DFT results

Sr2RuCuSi2 (P-4m2) was studied in r²SCAN+rVV10, where its calculated band gap equals 0.00 eV.
Within ωB97X, CaMgTe2 (R-3m) is found to have a calculated band gap of 6.49 eV.
In2Al2P3As (R3m) was studied in HSE06 hybrid DFT, where its calculated band gap equals 1.62 eV.
Within HSEsol, Nb6AlSn (Pm-3) is found to have a calculated band gap of 0.00 eV.